## TiS3 (P21/m)
r2SCAN and r2SCAN+rVV10 results
low-frequency dielectric constant: 13.5

## sodium calcium aluminum fluoride Na2Ca3Al2F14 (I2_13)
DFT-r2SCAN results
low-frequency dielectric constant: 7.0